Simulation summary

With r²SCAN, we obtain for Al2Ti2GeO9 [No. 167] a mass per unit volume of 4.66 g/cc and an atomization energy per atom of 6.17 eV atom⁻¹.
Calculations on Cu3AlTe2I2 [No. 115] with r²SCAN yield a G-modulus of 21 GPa and a tensile modulus of 54 GPa.